Calculated properties

At the r2SCAN+rVV10 level, the reaction PH3(g) → PH2* + H* (dissociative adsorption) at facing atoms of two dimer rows (bare Si and bare Si) on clean Si(001)-2×1 (2.36 nm² cell) (remark: a state with two lone dangling bonds may have a lower, spin-polarized form) shows a difference in zero-point energy between the product and the separated reactants (product minus reactants) of 0.06 eV.